DFT results

When chalcopyrite CdSnAs2 (space group I-42d) is calculated with PET-OMat-S+D3(BJ) (machine-learned potential), the atomic volume is 28 Å³ per atom.
When MgNiO2 (space group Pmmm) is calculated with DD-RSH-CAM, the magnetic moment is 0.0 μB/atom.
When SnPb3S2Se2 (space group Cmmm) (at 6 GPa) is calculated with optPBE-vdW, the atomic volume is 26 Å³ per atom.
We ran PBEsol on LaLu2In3 (space group P4/mmm) (remark: without LO-TO splitting) and found that its top zone-centre optical mode is 127 cm^-1.
When AlIn4P4As (space group Imm2) (+1.5% biaxial strain in the (010) plane) is calculated with HSE06, the d_max from Al to its first coordination shell is 2.481 Å and the ε_zz (z normal to the (010) plane) is -0.931 %.
We ran SevenNet-l3i5 (machine-learned potential) on Cu2PtNb (space group P4/mmm) (remark: doubtful: it relaxed to a cell whose proportions differ from the given one's by over 8%; without LO-TO splitting) and found that its top zone-centre optical mode is 129 cm^-1.
When Mo5W3 (space group P4/mmm) is calculated with MACE-MPA-0 (machine-learned potential), the formation enthalpy is 0.0 eV atom⁻¹.
When ZnGeTeO6 (space group P312) is calculated with SevenNet-l3i5+D3(BJ) (machine-learned potential), the arithmetic mean of the Voigt and Reuss shear moduli is 54.85 GPa, the modulus of elasticity (Hill average) is 145.0 GPa, the elastic stiffness coefficient c11 is 282.7 GPa, the elastic stiffness coefficient c12 is 139.9 GPa, the elastic stiffness coefficient c13 is 68.57 GPa and the elastic stiffness coefficient c33 is 169.8 GPa.